Relaxed structures from a DFT study of these cases:
- the Σ3 (110) twist grain boundary in bcc Mo; pulled along its normal at 0 K with the lateral lattice held, 39-site bicrystal 2.7 Å across at its narrowest with boundaries 15 Å apart
- a perfect crystal of bcc Mo; pulled normal to (110) at 0 K with the lateral lattice held and no shear, in its smallest cell

They can include metastable forms, forms that only their symmetry keeps from distorting, and reference structures, such as a clean host or a free molecule. Many lattices were held, and may come from another functional. Learned potentials proposed many of the starting structures, and made any amorphous part.

A periodic cell (39 Mo atoms), relaxed in RPBE with the lattice held, which leaves a tensile stress of 25.9 GPa along z:
39
Lattice="7.7826 0 0 0 2.7516 0 -1.3048 -1.0386 31.9867" pbc="T T T"
Mo 3.888 1.378 0.016
Mo 1.296 0.44 0.109
Mo 6.483 2.305 0.105
Mo 5.184 0.455 2.521
Mo -0.001 1.37 2.529
Mo 2.595 2.288 2.522
Mo 1.294 0.452 4.957
Mo 3.888 1.37 4.958
Mo 6.483 2.289 4.959
Mo 5.182 0.453 7.392
Mo -0.004 1.368 7.392
Mo 2.593 2.284 7.393
Mo 1.291 0.448 9.826
Mo 3.886 1.367 9.828
Mo 6.481 2.285 9.827
Mo 5.18 0.449 12.263
Mo -0.006 1.367 12.256
Mo 2.591 2.282 12.265
Mo 6.479 -0.455 14.676
Mo 1.291 0.431 14.679
Mo 3.887 1.359 14.77
Mo -0.007 1.323 17.222
Mo 5.179 -0.505 17.312
Mo 2.586 0.384 17.318
Mo 1.285 -0.521 19.732
Mo 6.478 0.397 19.732
Mo 3.881 1.314 19.74
Mo 5.179 -0.518 22.172
Mo 2.586 0.396 22.172
Mo -0.011 1.313 22.17
Mo 1.288 -0.526 24.599
Mo 6.478 0.394 24.602
Mo 3.881 1.312 24.6
Mo 5.183 -0.523 27.039
Mo 2.586 0.395 27.032
Mo -0.011 1.311 27.04
Mo 1.289 -0.537 29.461
Mo 6.475 0.385 29.549
Mo 3.883 1.325 29.454

A periodic cell (39 Mo atoms), relaxed in RPBE with the lattice held, which leaves a tensile stress of 30.5 GPa along z:
39
Lattice="7.7826 0 0 0 2.7516 0 -1.3048 -1.0386 32.867" pbc="T T T"
Mo 3.884 1.383 0.013
Mo 1.294 0.448 0.113
Mo 6.478 2.311 0.111
Mo 5.181 0.46 2.596
Mo -0.005 1.374 2.605
Mo 2.591 2.291 2.598
Mo 1.29 0.455 5.103
Mo 3.885 1.373 5.104
Mo 6.479 2.291 5.104
Mo 5.179 0.454 7.594
Mo -0.007 1.37 7.594
Mo 2.588 2.285 7.594
Mo 1.288 0.448 10.084
Mo 3.883 1.366 10.085
Mo 6.478 2.285 10.085
Mo 5.178 0.448 12.591
Mo -0.009 1.364 12.583
Mo 2.588 2.279 12.591
Mo 6.475 -0.462 15.076
Mo 1.292 0.427 15.076
Mo 3.884 1.357 15.174
Mo -0.009 1.331 17.698
Mo 5.181 -0.495 17.795
Mo 2.583 0.396 17.798
Mo 1.285 -0.513 20.281
Mo 6.477 0.406 20.28
Mo 3.881 1.322 20.29
Mo 5.179 -0.51 22.786
Mo 2.586 0.404 22.787
Mo -0.011 1.321 22.785
Mo 1.288 -0.52 25.268
Mo 6.477 0.401 25.269
Mo 3.881 1.318 25.267
Mo 5.182 -0.517 27.773
Mo 2.585 0.4 27.765
Mo -0.011 1.314 27.775
Mo 1.285 -0.535 30.26
Mo 3.883 1.325 30.256
Mo 6.473 0.388 30.356

A periodic cell (39 Mo atoms), relaxed in RPBE with the lattice held, which leaves a tensile stress of 34.1 GPa along z:
39
Lattice="7.7826 0 0 0 2.7516 0 -1.3048 -1.0386 33.7474" pbc="T T T"
Mo 3.881 1.39 0.009
Mo 1.292 0.459 0.123
Mo 6.473 2.32 0.121
Mo 5.178 0.468 2.664
Mo -0.008 1.382 2.678
Mo 2.587 2.298 2.666
Mo 1.288 0.46 5.242
Mo 3.883 1.378 5.243
Mo 6.478 2.296 5.242
Mo 5.178 0.458 7.796
Mo -0.009 1.372 7.796
Mo 2.587 2.288 7.795
Mo 1.287 0.45 10.348
Mo 3.881 1.368 10.348
Mo 6.476 2.286 10.351
Mo 5.178 0.45 12.925
Mo -0.01 1.365 12.914
Mo 2.587 2.279 12.927
Mo 6.473 -0.463 15.47
Mo 1.293 0.428 15.471
Mo 3.885 1.357 15.581
Mo -0.008 1.321 18.17
Mo 5.182 -0.505 18.278
Mo 2.581 0.388 18.281
Mo 1.284 -0.523 20.822
Mo 6.476 0.399 20.82
Mo 3.88 1.313 20.835
Mo 5.178 -0.519 23.397
Mo 2.583 0.394 23.399
Mo -0.012 1.311 23.399
Mo 1.285 -0.53 25.943
Mo 6.474 0.391 25.941
Mo 3.879 1.308 25.941
Mo 5.178 -0.525 28.517
Mo 2.583 0.39 28.503
Mo -0.013 1.304 28.52
Mo 1.281 -0.544 31.061
Mo 3.881 1.315 31.058
Mo 6.471 0.382 31.168

A periodic cell (39 Mo atoms), relaxed in RPBE with the lattice held, which leaves a tensile stress of 36.7 GPa along z:
39
Lattice="7.7826 0 0 0 2.7516 0 -1.3048 -1.0386 34.6278" pbc="T T T"
Mo 3.887 1.394 0.01
Mo 1.3 0.464 0.15
Mo 6.478 2.326 0.153
Mo 5.188 0.473 2.736
Mo 2.596 2.301 2.739
Mo 0.001 1.387 2.758
Mo 1.299 0.466 5.383
Mo 3.893 1.384 5.384
Mo 6.487 2.301 5.386
Mo 5.19 0.463 7.997
Mo 0.003 1.378 7.996
Mo 2.598 2.293 7.997
Mo 1.3 0.456 10.61
Mo 3.894 1.373 10.609
Mo 6.488 2.291 10.611
Mo 0.002 1.369 13.236
Mo 5.19 0.454 13.256
Mo 2.598 2.283 13.258
Mo 6.485 -0.461 15.844
Mo 1.306 0.429 15.843
Mo 3.898 1.361 15.982
Mo 0.002 1.327 18.641
Mo 5.194 -0.496 18.777
Mo 2.59 0.394 18.781
Mo 1.293 -0.518 21.362
Mo 6.485 0.404 21.358
Mo 3.889 1.318 21.384
Mo 5.186 -0.516 24.008
Mo 2.59 0.399 24.009
Mo -0.005 1.315 24.009
Mo 1.291 -0.527 26.614
Mo 6.482 0.394 26.611
Mo 3.887 1.31 26.612
Mo 2.588 0.392 29.237
Mo 5.184 -0.523 29.258
Mo -0.008 1.305 29.263
Mo 1.285 -0.544 31.845
Mo 3.888 1.316 31.839
Mo 6.476 0.385 31.979

A periodic cell (39 Mo atoms), relaxed in RPBE with the lattice held, which leaves a tensile stress of 37.1 GPa along z:
39
Lattice="7.7826 0 0 0 2.7516 0 -1.3048 -1.0386 34.8479" pbc="T T T"
Mo 3.885 1.395 0.026
Mo 1.298 0.465 0.169
Mo 6.476 2.327 0.173
Mo 5.184 0.475 2.758
Mo -0.002 1.388 2.784
Mo 2.593 2.303 2.76
Mo 1.295 0.468 5.419
Mo 3.889 1.386 5.421
Mo 6.483 2.302 5.422
Mo 5.185 0.464 8.045
Mo -0.001 1.38 8.043
Mo 2.595 2.296 8.042
Mo 1.297 0.458 10.666
Mo 3.89 1.375 10.666
Mo 6.484 2.293 10.667
Mo 5.187 0.457 13.326
Mo 0 1.371 13.304
Mo 2.596 2.286 13.329
Mo 6.483 -0.459 15.917
Mo 1.305 0.432 15.91
Mo 3.897 1.364 16.066
Mo 0 1.328 18.779
Mo 5.193 -0.496 18.91
Mo 2.589 0.396 18.918
Mo 1.292 -0.515 21.5
Mo 6.485 0.407 21.495
Mo 3.888 1.319 21.525
Mo 5.187 -0.513 24.164
Mo 2.589 0.402 24.161
Mo -0.006 1.319 24.164
Mo 1.29 -0.522 26.776
Mo 6.481 0.397 26.774
Mo 3.887 1.314 26.777
Mo 5.183 -0.519 29.437
Mo 2.588 0.396 29.412
Mo -0.008 1.309 29.442
Mo 1.283 -0.541 32.027
Mo 3.887 1.32 32.022
Mo 6.475 0.387 32.162

A periodic cell (1 Mo atom), relaxed in r2SCAN with the lattice held, which leaves a tensile stress of 0.1 GPa along z:
1
Lattice="-1.2881 0.9108 -2.2311 0 2.7325 0 1.2881 -0.9108 -2.2311" pbc="T T T"
Mo 0 0 0

A periodic cell (1 Mo atom), relaxed in r2SCAN with the lattice held, which leaves a tensile stress of 11.7 GPa along z:
1
Lattice="-1.2881 0.9108 -2.298 0 2.7325 0 1.2881 -0.9108 -2.298" pbc="T T T"
Mo 0 0 0

A periodic cell (1 Mo atom), relaxed in r2SCAN with the lattice held, which leaves a tensile stress of 21.3 GPa along z:
1
Lattice="-1.2881 0.9108 -2.3649 0 2.7325 0 1.2881 -0.9108 -2.3649" pbc="T T T"
Mo 0 0 0

A periodic cell (1 Mo atom), relaxed in r2SCAN with the lattice held, which leaves a tensile stress of 29.1 GPa along z:
1
Lattice="-1.2881 0.9108 -2.4318 0 2.7325 0 1.2881 -0.9108 -2.4318" pbc="T T T"
Mo 0 0 0

A periodic cell (1 Mo atom), relaxed in r2SCAN with the lattice held, which leaves a tensile stress of 34.8 GPa along z:
1
Lattice="-1.2881 0.9108 -2.4988 0 2.7325 0 1.2881 -0.9108 -2.4988" pbc="T T T"
Mo 0 0 0

A periodic cell (1 Mo atom), relaxed in r2SCAN with the lattice held, which leaves a tensile stress of 38.9 GPa along z:
1
Lattice="-1.2881 0.9108 -2.5657 0 2.7325 0 1.2881 -0.9108 -2.5657" pbc="T T T"
Mo 0 0 0

A periodic cell (1 Mo atom), relaxed in r2SCAN with the lattice held, which leaves a tensile stress of 42.0 GPa along z:
1
Lattice="-1.2881 0.9108 -2.6326 0 2.7325 0 1.2881 -0.9108 -2.6326" pbc="T T T"
Mo 0 0 0

A periodic cell (1 Mo atom), relaxed in r2SCAN with the lattice held, which leaves a tensile stress of 44.2 GPa along z:
1
Lattice="-1.2881 0.9108 -2.6996 0 2.7325 0 1.2881 -0.9108 -2.6996" pbc="T T T"
Mo 0 0 0

A periodic cell (1 Mo atom), relaxed in r2SCAN with the lattice held, which leaves a tensile stress of 45.7 GPa along z:
1
Lattice="-1.2881 0.9108 -2.7665 0 2.7325 0 1.2881 -0.9108 -2.7665" pbc="T T T"
Mo 0 0 0

A periodic cell (1 Mo atom), relaxed in r2SCAN with the lattice held, which leaves a tensile stress of 46.3 GPa along z:
1
Lattice="-1.2881 0.9108 -2.8334 0 2.7325 0 1.2881 -0.9108 -2.8334" pbc="T T T"
Mo 0 0 0

A periodic cell (1 Mo atom), relaxed in r2SCAN with the lattice held, which leaves a tensile stress of 46.2 GPa along z:
1
Lattice="-1.2881 0.9108 -2.9004 0 2.7325 0 1.2881 -0.9108 -2.9004" pbc="T T T"
Mo 0 0 0

A periodic cell (1 Mo atom), relaxed in r2SCAN with the lattice held, which leaves a tensile stress of 45.5 GPa along z:
1
Lattice="-1.2881 0.9108 -2.9673 0 2.7325 0 1.2881 -0.9108 -2.9673" pbc="T T T"
Mo 0 0 0

A periodic cell (1 Mo atom), relaxed in r2SCAN with the lattice held, which leaves a tensile stress of 44.5 GPa along z:
1
Lattice="-1.2881 0.9108 -3.0342 0 2.7325 0 1.2881 -0.9108 -3.0342" pbc="T T T"
Mo 0 0 0

A periodic cell (1 Mo atom), relaxed in r2SCAN with the lattice held, which leaves a tensile stress of 46.3 GPa along z:
1
Lattice="-1.2881 0.9108 -2.8836 0 2.7325 0 1.2881 -0.9108 -2.8836" pbc="T T T"
Mo 0 0 0

A periodic cell (1 Mo atom), relaxed in PBEsol with the lattice held, which leaves a tensile stress of 0.0 GPa along z:
1
Lattice="-1.2786 0.9041 -2.2146 0 2.7123 0 1.2786 -0.9041 -2.2146" pbc="T T T"
Mo 0 0 0

A periodic cell (1 Mo atom), relaxed in PBEsol with the lattice held, which leaves a tensile stress of 12.0 GPa along z:
1
Lattice="-1.2786 0.9041 -2.281 0 2.7123 0 1.2786 -0.9041 -2.281" pbc="T T T"
Mo 0 0 0

A periodic cell (1 Mo atom), relaxed in PBEsol with the lattice held, which leaves a tensile stress of 21.6 GPa along z:
1
Lattice="-1.2786 0.9041 -2.3474 0 2.7123 0 1.2786 -0.9041 -2.3474" pbc="T T T"
Mo 0 0 0

A periodic cell (1 Mo atom), relaxed in PBEsol with the lattice held, which leaves a tensile stress of 29.1 GPa along z:
1
Lattice="-1.2786 0.9041 -2.4139 0 2.7123 0 1.2786 -0.9041 -2.4139" pbc="T T T"
Mo 0 0 0

A periodic cell (1 Mo atom), relaxed in PBEsol with the lattice held, which leaves a tensile stress of 35.0 GPa along z:
1
Lattice="-1.2786 0.9041 -2.4803 0 2.7123 0 1.2786 -0.9041 -2.4803" pbc="T T T"
Mo 0 0 0

A periodic cell (1 Mo atom), relaxed in PBEsol with the lattice held, which leaves a tensile stress of 39.2 GPa along z:
1
Lattice="-1.2786 0.9041 -2.5468 0 2.7123 0 1.2786 -0.9041 -2.5468" pbc="T T T"
Mo 0 0 0

A periodic cell (1 Mo atom), relaxed in PBEsol with the lattice held, which leaves a tensile stress of 42.6 GPa along z:
1
Lattice="-1.2786 0.9041 -2.6132 0 2.7123 0 1.2786 -0.9041 -2.6132" pbc="T T T"
Mo 0 0 0

A periodic cell (1 Mo atom), relaxed in PBEsol with the lattice held, which leaves a tensile stress of 44.9 GPa along z:
1
Lattice="-1.2786 0.9041 -2.6796 0 2.7123 0 1.2786 -0.9041 -2.6796" pbc="T T T"
Mo 0 0 0

A periodic cell (1 Mo atom), relaxed in PBEsol with the lattice held, which leaves a tensile stress of 46.3 GPa along z:
1
Lattice="-1.2786 0.9041 -2.7461 0 2.7123 0 1.2786 -0.9041 -2.7461" pbc="T T T"
Mo 0 0 0

A periodic cell (1 Mo atom), relaxed in PBEsol with the lattice held, which leaves a tensile stress of 46.9 GPa along z:
1
Lattice="-1.2786 0.9041 -2.8125 0 2.7123 0 1.2786 -0.9041 -2.8125" pbc="T T T"
Mo 0 0 0

A periodic cell (1 Mo atom), relaxed in PBEsol with the lattice held, which leaves a tensile stress of 46.8 GPa along z:
1
Lattice="-1.2786 0.9041 -2.8789 0 2.7123 0 1.2786 -0.9041 -2.8789" pbc="T T T"
Mo 0 0 0

A periodic cell (1 Mo atom), relaxed in PBEsol with the lattice held, which leaves a tensile stress of 46.2 GPa along z:
1
Lattice="-1.2786 0.9041 -2.9454 0 2.7123 0 1.2786 -0.9041 -2.9454" pbc="T T T"
Mo 0 0 0

A periodic cell (1 Mo atom), relaxed in PBEsol with the lattice held, which leaves a tensile stress of 45.3 GPa along z:
1
Lattice="-1.2786 0.9041 -3.0118 0 2.7123 0 1.2786 -0.9041 -3.0118" pbc="T T T"
Mo 0 0 0

A periodic cell (1 Mo atom), relaxed in PBEsol with the lattice held, which leaves a tensile stress of 46.9 GPa along z:
1
Lattice="-1.2786 0.9041 -2.8623 0 2.7123 0 1.2786 -0.9041 -2.8623" pbc="T T T"
Mo 0 0 0

A periodic cell (1 Mo atom), relaxed in RPBE with the lattice held, which leaves a tensile stress of 0.1 GPa along z:
1
Lattice="-1.2971 0.9172 -2.2466 0 2.7516 0 1.2971 -0.9172 -2.2466" pbc="T T T"
Mo 0 0 0

A periodic cell (1 Mo atom), relaxed in RPBE with the lattice held, which leaves a tensile stress of 10.7 GPa along z:
1
Lattice="-1.2971 0.9172 -2.314 0 2.7516 0 1.2971 -0.9172 -2.314" pbc="T T T"
Mo 0 0 0

A periodic cell (1 Mo atom), relaxed in RPBE with the lattice held, which leaves a tensile stress of 19.3 GPa along z:
1
Lattice="-1.2971 0.9172 -2.3814 0 2.7516 0 1.2971 -0.9172 -2.3814" pbc="T T T"
Mo 0 0 0

A periodic cell (1 Mo atom), relaxed in RPBE with the lattice held, which leaves a tensile stress of 26.1 GPa along z:
1
Lattice="-1.2971 0.9172 -2.4488 0 2.7516 0 1.2971 -0.9172 -2.4488" pbc="T T T"
Mo 0 0 0

A periodic cell (1 Mo atom), relaxed in RPBE with the lattice held, which leaves a tensile stress of 31.1 GPa along z:
1
Lattice="-1.2971 0.9172 -2.5162 0 2.7516 0 1.2971 -0.9172 -2.5162" pbc="T T T"
Mo 0 0 0

A periodic cell (1 Mo atom), relaxed in RPBE with the lattice held, which leaves a tensile stress of 34.8 GPa along z:
1
Lattice="-1.2971 0.9172 -2.5836 0 2.7516 0 1.2971 -0.9172 -2.5836" pbc="T T T"
Mo 0 0 0

A periodic cell (1 Mo atom), relaxed in RPBE with the lattice held, which leaves a tensile stress of 37.6 GPa along z:
1
Lattice="-1.2971 0.9172 -2.651 0 2.7516 0 1.2971 -0.9172 -2.651" pbc="T T T"
Mo 0 0 0

A periodic cell (1 Mo atom), relaxed in RPBE with the lattice held, which leaves a tensile stress of 39.6 GPa along z:
1
Lattice="-1.2971 0.9172 -2.7184 0 2.7516 0 1.2971 -0.9172 -2.7184" pbc="T T T"
Mo 0 0 0

A periodic cell (1 Mo atom), relaxed in RPBE with the lattice held, which leaves a tensile stress of 40.7 GPa along z:
1
Lattice="-1.2971 0.9172 -2.7858 0 2.7516 0 1.2971 -0.9172 -2.7858" pbc="T T T"
Mo 0 0 0

A periodic cell (1 Mo atom), relaxed in RPBE with the lattice held, which leaves a tensile stress of 41.0 GPa along z:
1
Lattice="-1.2971 0.9172 -2.9206 0 2.7516 0 1.2971 -0.9172 -2.9206" pbc="T T T"
Mo 0 0 0

A periodic cell (1 Mo atom), relaxed in RPBE with the lattice held, which leaves a tensile stress of 40.4 GPa along z:
1
Lattice="-1.2971 0.9172 -2.988 0 2.7516 0 1.2971 -0.9172 -2.988" pbc="T T T"
Mo 0 0 0

A periodic cell (1 Mo atom), relaxed in RPBE with the lattice held, which leaves a tensile stress of 39.5 GPa along z:
1
Lattice="-1.2971 0.9172 -3.0554 0 2.7516 0 1.2971 -0.9172 -3.0554" pbc="T T T"
Mo 0 0 0

A periodic cell (1 Mo atom), relaxed in RPBE with the lattice held, which leaves a tensile stress of 41.1 GPa along z:
1
Lattice="-1.2971 0.9172 -2.8701 0 2.7516 0 1.2971 -0.9172 -2.8701" pbc="T T T"
Mo 0 0 0
